[r²SCAN+D3(BJ)-ATM] tetragonal cesium molybdenum fluoride Cs₂MoF₅ in P4/mmm, (001) in-plane biaxial strain of +1.5% (remark: not the ground state): magnetic moment = 0.38 μB per atom
[r²SCAN] rhombohedral manganese zirconium oxide MnZrO₃ in R3̄: magnetic moment = 0.00 μB per atom
[HISS] monoclinic Sn₂CuO₂Cl₂ in C2/m: magnetic moment = 0.14 μB per atom
[GGA-PBEsol] MnNi in P4/mmm, on the lattice of MnCu: magnetic moment = 0.00 μB per atom
[GGA-PBEsol] orthorhombic Ta-Fe-Co-Pd compound Ta₂FeCoPd₄ in Cmmm: magnetic moment = 0.37 μB per atom
[DFT-LDA] tetragonal Y-Mo-Ga compound YMoGa in P4/nmm: magnetic moment = 0.00 μB per atom
[DFT-LDA] Ce2TiAlO6 in R-3: magnetic moment = 0.30 μB per atom
[PBEsol+U+SOC] NiIn2S4 in C2/m: magnetic moment = 0.00 μB per atom